## amorphous InGaZnO4, O atom (bonded to 2 In, 1 Ga and 1 Zn; 3.06 Å from the defect) at an O vacancy (charge 0; the missing O was bonded to 1 In, 1 Ga and 2 Zn; nearest metals Ga at 1.5 Å, Zn at 1.7 Å, In at 2.3 Å, Zn at 2.6 Å and Zn at 3.3 Å)
DFT-r2SCAN results
remark: not checked against measurements; a learned potential made the glass; with the core hole its sign may differ
initial-state O 1s core-level binding energy shift relative to the O average in the defect-free film: -0.21 eV
ΔE_B(O 1s, initial state) with respect to the same site in the defect-free cell: 0.12 eV

## amorphous indium gallium zinc oxide with an atomic ratio of In:Ga:Zn = 1:2:1, O atom (bonded to 1 In, 2 Ga and 1 Zn; 3.39 Å from the defect) at an O vacancy holding one H (charge -1; as H on metal; the missing O was bonded to 1 In, 2 Ga and 1 Zn; nearest metals Ga at 1.6 Å, In at 1.8 Å, Ga at 2.1 Å, Zn at 2.6 Å and Zn at 3.6 Å)
DFT-r2SCAN results
remark: not checked against measurements; a learned potential made the glass; metals trap two of the electrons, and in HSE06 such forms are almost never as stable as charge +1; without the cell's charged background, about 0.2 eV higher per unit of positive charge; with the core hole its sign may differ
initial-state O 1s core-level binding energy shift relative to the O average in the defect-free film: 0.10 eV
ΔE_B(O 1s, initial state) with respect to the same site in the defect-free cell: -0.32 eV

## amorphous In-Ga-O with In:Ga = 2:1, O atom (bonded to 2 In and 2 Ga; 3.39 Å from the defect) at an O vacancy (charge 0; the missing O was bonded to 2 In and 1 Ga; nearest metals In at 1.5 Å, In at 1.8 Å, Ga at 1.9 Å, Ga at 3.5 Å and In at 3.6 Å)
DFT-r2SCAN results
remark: not checked against measurements; a learned potential made the glass; with the core hole its sign may differ
initial-state O 1s core-level binding energy shift relative to the O average in the defect-free film: 0.04 eV
ΔE_B(O 1s, initial state) with respect to the same site in the defect-free cell: -0.29 eV

## amorphous indium gallium zinc oxide with an atomic ratio of In:Ga:Zn = 2:1:2, O atom (bonded to 3 In and 1 Zn; 2.59 Å from the defect) at interstitial H (charge -1; as a hydroxyl; nearest metals Ga at 2.3 Å, In at 2.4 Å, Zn at 2.7 Å, In at 2.7 Å and Zn at 2.8 Å)
DFT-r2SCAN results
remark: not checked against measurements; a learned potential made the glass; it may ionize in a larger cell; metals trap two of the electrons, and in HSE06 such forms are almost never as stable as charge +1; without the cell's charged background, about 0.2 eV higher per unit of positive charge; with the core hole its sign may differ
initial-state O 1s core-level binding energy shift relative to the O average in the defect-free film: -0.08 eV
ΔE_B(O 1s, initial state) with respect to the same site in the defect-free cell: -0.14 eV